{"formula": "L12 TiPd3", "sg": "Pm-3m", "case": "+1.2% biaxial strain in the (111) plane", "xc": "HSE", "softest optical mode frequency at q = 0 (negative if unstable) [cm-1]": 109.9}
{"formula": "Cs2CdPbO4", "sg": "P-1", "xc": "MACE-MPA-0 (machine-learned potential)", "incompressibility [GPa]": 69}